Calculated properties

Crystal; Symmetry; Theory; Poisson's ratio from the Hill-averaged bulk and shear moduli; Speed of sound (longitudinal, polycrystalline) [km s⁻¹]; Transverse acoustic velocity vT in polycrystalline form [km s⁻¹]; θD^el [K]
CaCu4Tl; F-43m; vdW-DF-C09; 0.302; 4.215; 2.243; 299.4